DFT results

monoclinic GePd3Si2Ti2Zr (space group Cm) by DFT-r2SCAN -> mean separation ⟨d⟩ between titanium and its 4 closest neighbors 2.548 angstrom, mean separation ⟨d⟩ between zirconium and its 4 closest neighbors 2.637 angstrom